Computed values

Within PBEsol, Bi substituting for S (next to 1 Mo and 2 Ti) in TiMo3S2Se6 (Cm) (1 in 4) is found to have a mean density of states in a window of roughly ±0.4 eV centred on EF of 0.319 states/eV per atom.
Within PBEsol, a neutral carbon antisite on the nitrogen site (site 2 of 3) in trigonal Hf₅ZrC₃N₃ (P3m1) (36-atom cell, from the pure elements) is found to have a formation energy of 1.58 eV.
A rhenium atom occupying a selenium lattice site in β-InSe (25% Re) was studied in HSE06, where its calculated ε(lowest unoccupied) − ε(highest occupied) equals 0.000 eV.
Within HISS, a (11-20) film of SrRh₂Zn (about 11 Å thick (on the ordered crystal's own axes)) is found to have a work function of 3.56 eV.
Within HISS, the (101̄0) face of hexagonal TiNiSi (P6̄2m) (5.2 Å film) is found to have a calculated band gap Eg of 0.00 eV.
orthorhombic Tl₂VCl₃F₃ (Fmm2) was studied in HSE06, where its calculated band gap Eg equals 2.08 eV.
Within HSE06, orthorhombic Ba₅RhAu₂ (Pbam) is found to have a mean density of states in a window of roughly ±0.4 eV centred on EF of 0.575 states/eV per atom.
Within MACE-MPA-0 (machine-learned potential), tetragonal RhCu₄Zn₅ (P4/mmm) is found to have a bulk modulus K of 121 GPa.
The (010) surface of La2Ru2Ga2C (C2/m) (10.6 Å film) was studied in r2SCAN, where its work function equals 3.53 eV.
tetragonal Ir₃Pt (I4/mmm) was studied in LDA, where its mean density of states in a window of roughly ±0.2 eV centred on EF equals 1.077 states/eV per atom and its average Fermi velocity equals 4.812 10⁵ m/s.
The (001) face of tetragonal Rh₂MoO₆ (P4₂/mnm) (13.5 Å film) was studied in r2SCAN, where its mean density of states in a window of roughly ±0.2 eV centred on EF equals 0.333 states/eV per atom.
A cerium atom occupying a titanium lattice site in cubic Ti₃Sn (Pm3̄m) (1 in 24) was studied in PBEsol, where its substitution energy E_sub equals 0.49 eV.
Within optB86b-vdW, the neutral barium self-interstitial in tetragonal Ba₄ZnAl (P4/mmm) (24-atom cell, from the pure elements) (remark: doubtful: it includes the strain energy of another functional's geometry) is found to have a formation energy of 0.97 eV.
A neutral In-on-Y antisite in YIn7 (Fm-3m) (32-atom cell) was studied in r²SCAN+D3(BJ), where its mean density of states in a window of roughly ±0.4 eV centred on EF equals 0.470 states/eV per atom.
Within HSE06, a neutral magnesium antisite on the gold site (site 1 of 2) in tetragonal MgNiAu₆ (P4/mmm) (32-atom cell, from the pure elements) (remark: doubtful: it includes the strain energy of another functional's geometry) is found to have a formation energy of -1.07 eV.
Hf substituting for Zr (8-fold site) in Zr5Pb3 (P63/mcm) (10% Hf) was studied in r2SCAN, where its lattice parameter along the a axis equals 8.611 Å, its lattice parameter c equals 5.864 Å, its ⟨d⟩ from the doped site to its 8 NNs equals 3.004 Å and its volumetric strain based on volume per atom equals -0.439 %.